DFT results

Calculations on Ge-III with GGA-PBE yield a relative energy vs. the P63/mmc polymorph of 133.3 meV/atom.
With LAK, we obtain for Ir3La [#166] a N(E) within ~0.4 eV of E_F of 0.789 states/eV per atom.
With PBEsol+SOC, we obtain for a sheet of TaS2 (+1% biaxial strain in its plane) a work function Φ of 5.96 eV.
Calculations on ordered LaAl1.5In0.5 [#25] ((001) biaxial strain, ε = -2%) with GGA-PBEsol yield a unit-cell parameter a of 3.747 angstrom, a lattice parameter b of 4.598 angstrom, a cell parameter along the c axis of 8.240 angstrom, a ρ_calc of 5.539 g/cm³, an average nearest-neighbor distance of 2.866 angstrom and a smallest first-neighbour distance of indium of 2.712 angstrom.
With PW91, we obtain for ZrSiTe [#129] (remark: doubtful: it includes the strain energy of another functional's geometry) an E_f of -0.80 eV per atom.
With rev-vdW-DF2, we obtain for ordered WSe0.75Te1.25 [#156] an effective mass of electrons of 0.48 m₀.
Calculations on TaNbVN3 [P3m1] (at 8 GPa) with GGA-PBEsol yield a unit-cell parameter a of 2.879 angstrom, a cell parameter along the c axis of 16.02 angstrom, a ρ_calc of 10.59 g/cm³, an average nearest-neighbor distance of 2.123 angstrom, a smallest first-neighbour distance of nitrogen of 2.067 angstrom and a longest N–neighbour distance in the first coordination sphere of 2.173 angstrom.
With GGA-PBE, we obtain for AlV2O4 [#141] ((001) biaxial strain, ε = -1.5%) a largest on-site spin moment of 1.616 μB, an energy difference ΔE with respect to the unstrained lattice of 5.128 meV/atom and an average in-plane stress (tensile positive) of -5.510 GPa.